DFT results

crystal, space group, system, method, average nearest-neighbor distance [Å], separation of the film's two opposite outermost atomic planes [Å], min. internuclear distance [Å]
CdSn4Te5, I4/mmm, "(001) surface, 15.5 Å film", DFT (r2SCAN), 3.054, 12.56, 2.986
La2Au6Al (11-20) surface, P-3m1, 9.4 Å film, DFT (r2SCAN), 2.718, 9.206, 2.507
TaRuCo2 (100) surface, I4/mmm, 5.5 Å film, DFT-PBEsol, 2.529, 3.736, 2.495
Mg3HfPd4 (110) surface, P4/mmm, 9.2 Å film, DFT (r2SCAN), 2.684, 7.058, 2.613
Y2Sc2CSn2, I4/mmm, "(001) surface, 15.5 Å film", DFT (r2SCAN), 2.571, 12.72, 2.267
Ag2In2Sn (100) surface, P4/mbm, 16.4 Å film, DFT-PBEsol, 2.842, 13.96, 2.745
SrIrO4 (001) surface, C2/c, 10.2 Å film, DFT (r2SCAN), 1.958, 10.12, 1.733
Mg3ZrPt2 (110) surface, Pmc2_1, 3.7 Å film, DFT (r2SCAN), 2.609, 2.810, 2.556